When MoF5 on the (110) surface of molybdenum precovered with 7.1 fluorine atoms per nm² (surface cell area 1.12 nm²) is calculated with RPBE//rev-vdW-DF2 (remark: the same calculation in rev-vdW-DF2 missed its lab check on clean surfaces; the layer rearranges into a higher form than its reference, and a lower one may exist; it may split as it lands; an adsorbed state may be short-lived), the adsorption energy relative to that on the clean surface (positive = destabilized) is 1.10 eV.

When (CH3)2NNH2 adsorbed on Ru(0001) precovered with 1.9 (EtCp) per nm² (1.59 nm² cell) is calculated with r2SCAN+rVV10//rev-vdW-DF2 (remark: the same calculation in rev-vdW-DF2 missed its lab check on clean surfaces; the clean surface's cell may differ in width), the adsorption energy relative to that on the clean surface (positive = destabilized) is 0.75 eV.

When atomic oxygen adsorbed on the Rh(111) surface with 1.3 preadsorbed acetylacetonate ligands per nm² (1.57 nm² cell, acac: acetylacetonate) is calculated with optB88-vdW//rev-vdW-DF2 (remark: the same calculation in rev-vdW-DF2 missed its lab check on clean surfaces; the clean surface's cell may differ in width), the adsorption energy relative to that on the clean surface (positive = destabilized) is -0.01 eV.

When Al(acac)(CH3) adsorbed on Al-terminated θ-CuAl2(001) precovered with 10.9 O per nm² (1.46 nm² cell, acac: acetylacetonate) is calculated with rev-vdW-DF2 (remark: this method missed its lab check on clean surfaces; the surface itself rearranges; the layer rearranges into a lower form than its reference; the layer has a lower arrangement that the search missed; may include a further rebuilding of the surface; it binds differently on the clean surface), the adsorption energy relative to that on the clean surface (positive = destabilized) is -0.04 eV.

We ran optB88-vdW//rev-vdW-DF2 on the MoOCl4 adsorbate on a tetragonal MoSi2(112) slab with Si termination and a pre-existing H adlayer of 7.3 atoms nm⁻² (surface cell area 1.24 nm²) (remark: the same calculation in rev-vdW-DF2 missed its lab check on clean surfaces; the layer rearranges into a higher form than its reference, and a lower one may exist; the surface itself rearranges; it may split as it lands) and found that its adsorption energy relative to that on the clean surface (positive = destabilized) is 0.63 eV.

When SiHCl2/NiSi(111) (Ni/Si termination, Cp precoverage 1.9 nm⁻²) (surface cell area 1.54 nm²) is calculated with rev-vdW-DF2 (remark: this method missed its lab check on clean surfaces; the clean surface's cell may differ in width), the adsorption energy relative to that on the clean surface (positive = destabilized) is -0.17 eV.

We ran optB88-vdW//rev-vdW-DF2 on Ir(MeCp)(cod) adsorbed on Ir(111) precovered with 0.6 (MeCp) per nm² (1.61 nm² cell, cod: 1,5-cyclooctadiene) (remark: the same calculation in rev-vdW-DF2 missed its lab check on clean surfaces; it binds differently on the clean surface) and found that its adsorption energy relative to that on the clean surface (positive = destabilized) is 0.01 eV.

When SiHCl3 adsorbed on Co/Si-terminated CoSi(100) precovered with 7.7 O per nm² (1.17 nm² cell) is calculated with r2SCAN+rVV10//rev-vdW-DF2 (remark: the same calculation in rev-vdW-DF2 missed its lab check on clean surfaces; the surface itself rearranges; the energy of spin polarization is rev-vdW-DF2's; the layer rearranges into a lower form than its reference; an adsorbed state may be short-lived; it may split as it lands; a pose with a barely broken bond is lower; the layer has a lower arrangement that the search missed; the slab's lower magnetic state isn't used; it binds differently on the clean surface), the adsorption energy relative to that on the clean surface (positive = destabilized) is 0.27 eV.